DFT results

Al8Cu4La [C2/m, No. 12] by r2SCAN => electronic density of states near the Fermi level (within about 0.4 eV) 0.269 states/eV per atom
La4RhIn [C2/c] by mBEEF => electronic density of states near the Fermi level (within about 0.4 eV) 0.972 states/eV per atom
IrCo3Si2 [Pmc21], neutral Si vacancy (10-fold site), 24-atom cell by r2SCAN => electronic density of states near the Fermi level (within about 0.4 eV) 0.622 states/eV per atom, spin polarisation near the Fermi level -41.24 %, net spin magnetic moment per cell 14.51 Bohr magnetons, max. atomic spin moment m_s 1.629 Bohr magnetons
Sr2Pd4In3Ga [P-4m2] by HSE06 => electronic density of states near the Fermi level (within about 0.4 eV) 0.395 states/eV per atom
Pd3NiSi4 [Pm] by r2SCAN => electronic density of states near the Fermi level (within about 0.4 eV) 0.278 states/eV per atom
Al4Ga2N5As [Cm, No. 8], S_N (site 2 of 5), 1 of 10 replaced by PBEsol => electronic density of states near the Fermi level (within about 0.4 eV) 0.121 states/eV per atom
CaZrMn4Si4 [P4/mmm], Hf substituting for Zr, 1 in 4 by PBEsol => electronic density of states near the Fermi level (within about 0.4 eV) 0.600 states/eV per atom, spin polarisation near the Fermi level 3.99 %, net spin magnetic moment per cell 29.64 Bohr magnetons, max. atomic spin moment m_s 1.875 Bohr magnetons
In6Au5Sb4 [P1, No. 1], V_Au[0] (site 5 of 5), calculated in a cell of 30 atoms by optPBE-vdW => electronic density of states near the Fermi level (within about 0.4 eV) 0.411 states/eV per atom
Zn3AuMg2 [R-3m, No. 166], Cd_Mg, 1 of 8 replaced by r2SCAN => electronic density of states near the Fermi level (within about 0.4 eV) 0.230 states/eV per atom
Pt2BiSbAs2 [P21] by LDA => electronic density of states near the Fermi level (within about 0.4 eV) 0.179 states/eV per atom, ΔH_mix relative to PtSbAs (P213) and PtBiAs (P213) 6.979 meV per atom
AgBa3Sb2O9 [P-3m1, No. 164] by PBEsol (remark: doubtful: a missing or small moment may come from starting with too little spin, or none) => electronic density of states near the Fermi level (within about 0.4 eV) 0.204 states/eV per atom
D022 Al3Ta, Be_Al (site 1 of 2), 6.67% Be substitution by LDA => electronic density of states near the Fermi level (within about 0.4 eV) 0.221 states/eV per atom